{"compound": "decomposition of surface-bound CH3NCH to surface-bound CH3NC and hydrogen adatom on Mo(321)", "method": "r²SCAN+rVV10//rev-vdW-DF2", "remark": "not checked against measurements", "reaction energy (each species adsorbed separately) [eV]": -0.47}
{"compound": "hydroxylated α-Al2O3(0001) surface (15.3 bridging OH nm⁻²)", "system": "reaction O-H* + Ta(NMe2)5 → O-Ta(NMe2)4* + HNMe2 (first ligand exchange), surface cell area 1.37 nm²", "method": "RPBE//r²SCAN+rVV10", "remark": "not checked against measurements; other bonds change too", "reaction energy (from the separated reactants to the separated products) [eV]": 1.35}
{"compound": "a-MoO3 with 4.1 OH/nm² (Mo native oxide model)", "system": "reaction O-H* + MoO2Cl2 → O-MoO2Cl* + HCl at a full inhibitor layer of (dimethylamino)trimethylsilane (bound by SiMe3(NMe2) + H* → SiC3H9* + C2H7N; 2.7 per nm²), less one molecule per cell,, 1.46 nm² surface unit cell", "method": "HSE06-D3(BJ)//r²SCAN+rVV10", "remark": "not checked against measurements; a structure isn't fully relaxed; one patch of a glass that a learned potential made", "reaction energy (from the separated reactants to the separated products) [eV]": -0.04}
{"compound": "(0001) face of beta-Si3N4 carrying 6.0 NH2 and 6.0 NH groups per square nanometer", "system": "etch step (*N)2(*NH)Zr(NH2) + HCl(g) → (*N)2(*NH)ZrCl + NH3(g) (HCl replacing NH2; Zr in place of the reacting Si atom; the site also has a dative bond to *NH), 1.50 nm² supercell", "method": "RPBE//r²SCAN+rVV10", "remark": "not checked against measurements", "reaction energy (from the separated reactants to the separated products) [eV]": -1.47, "reaction energy (from the separated reactants to the adsorbed products, before desorption) [eV]": -1.55, "desorption energy of the gaseous product [eV]": 0.08}
{"compound": "the reaction Ru(acac)(CO)2* → Ru(acac)(CO)* + CO* on Al-terminated RuAl(100)", "system": "acac: acetylacetonate", "method": "r²SCAN+rVV10//rev-vdW-DF2", "remark": "this method puts whole depositions too far uphill", "reaction energy (each species adsorbed separately) [eV]": 0.92}
{"compound": "splitting of chemisorbed SiBrI2 into adsorbed SiBrI and an iodine adatom on Si-terminated MoSi2(112) with the tetragonal structure", "method": "RPBE//rev-vdW-DF2", "remark": "not checked against measurements", "reaction energy (each species adsorbed separately) [eV]": -0.36}
{"compound": "amorphous HfO2 with 6.7 OH/nm²", "system": "reaction O-H* + MoOF4 → O-MoF4(OH)*, 1.19 nm² surface unit cell", "method": "rev-vdW-DF2//r²SCAN+rVV10", "remark": "not checked against measurements; one patch of a glass that a learned potential made; other bonds change too", "reaction energy (from the separated reactants to the adsorbed products) [eV]": -0.92}
{"compound": "bare (0001) face of ruthenium", "system": "reaction HfCl4 → HfCl3* + Cl* at a full inhibitor layer of iodoethane (bound by EtI → C2H4* + I* + ½ H2; 2.5 per nm²), 1.57 nm² surface unit cell", "method": "r²SCAN+rVV10", "remark": "not checked against measurements; the inhibitors move aside, over an unknown barrier", "reaction energy (from the separated reactants to the adsorbed products) [eV]": -0.73}